Computed values

| Crystal | Space group | Case | measured | Method | Remark | Result |
|---|---|---|---|---|---|---|
| Ba2AuI3 | P21/m | - | - | r2SCAN+rVV10 | - | shear modulus of elasticity 12 GPa; tensile modulus 31 GPa |
| Sr6Bi2Se3 | C2/m | - | - | r2SCAN | - | shear modulus of elasticity 17 GPa; tensile modulus 41 GPa |
| (001) Co5Al3 surface | Cmmm | - | - | r2SCAN | - | E_surf 2.33 J m-2 |
| Mn5Si | C2/m | - | - | r2SCAN | - | highest magnetic moment on any atom 3.44 μ_B; magnetisation μ_0M 0.08 T; absolute DOS spin polarization at E_F 38 % |
| Sr23SiO24 | Pm | - | - | r2SCAN | - | E_form -2.90 eV per atom |
| PtTh2N2 | P-3m1 | - | - | r2SCAN+D4 | with spin-orbit coupling | E_hull (compound itself excluded from the hull) 60 meV per atom |
| zircon (ZrSiO4) | - | - | density = 4.7 g/cm³ (zircon, 298 K) | r2SCAN | - | mass density 4.63 g/cm3; E_hull (compound itself excluded from the hull) -40 meV per atom; cohesive energy per atom 7.04 eV per atom |
| Dy4Mg7Ge6 | C2/m | (100) surface | - | r2SCAN | - | work function φ 3.10 eV |